r2SCAN meta-GGA run on Si-I, Sr_Si, charge +1, 1 unpaired electron, Sr relaxed off the site (remark: rough, as its spin state depends on the k-points) finished: displacement of Sr from the lattice site = 0.98 Å